formula & system & method & remark & result \\
\hline
corundum (Al$_2$O$_3$) & calcium–chlorine complex (Ca$_\text{Al}$–Cl$_\text{O}$), lowest-energy configuration for each charge state & r²SCAN & not checked against measurements & V$_{rel}$ (q = +2, E$_F$ = VBM) 24.3 Å³; charge-state +2 relaxation volume, Fermi level pinned to the conduction band edge 40.2 Å³ \\
GaAs & rhodium-for-gallium substitution, lowest-energy configuration for each charge state & r²SCAN & the spin is unsure & Ω$_{rel}$ at q = 0 -2.3 Å³; lowest (most negative or least positive) strain derivative of the formation energy among defect orientations, (001) biaxial tension, q = 0 -52 meV/%; maximum dE_f/dε over defect orientations for biaxial tensile strain in the (001) plane, charge state 0 44 meV/%; rate of change of the formation energy with uniaxial-stress tensile strain along [110], q = 0, lowest value over orientations -26 meV/%; dE_f/dε for uniaxial stress ∥ [110] (ε > 0 in tension, q = 0, max. over orientations) 22 meV/% \\